Simulation summary

compound; theory; remark; Allen-Feldman thermal conductivity at 300 K [W/(m K)]; thermal diffusivity at 300 K [mm²/s]
non-crystalline (Al₂O₃)₀.₂₈₆(SnO₂)₀.₅₇₁(In₂O₃)₀.₁₄₃; r2SCAN+rVV10; "a learned potential made the glass; this method failed its lab check; its conductivities tend to be low"; 0.852; 0.347
non-crystalline Si₆₄N₂₁O₇H₈ (2.140 g/cm3); r2SCAN+rVV10; "a learned potential made the glass; this method failed its lab check; its conductivities tend to be low"; 0.643; 0.397